{"formula": "P_Si–H complex near the SiO2/Si(001) interface (model 3)", "case": "3.4 Å deep in Si, measured from interface 1", "xc": "HSE06", "remark": "one site in one model; not checked against measurements", "hydrogen binding energy at εF = ε_VBM(Si), taking interstitial H at a depth of 8.3 Å in Si as the reference (positive when binding is favourable) [eV]": 0.26, "H binding energy referenced to an interstitial site 8.3 Å inside the Si (Fermi level at the center of the Si bandgap, positive if favorable) [eV]": 0.86, "binding energy relative to interstitial H at a depth of 8.3 Å in the Si (positive if bound) with the Fermi level at the Si conduction band minimum [eV]": 1.20}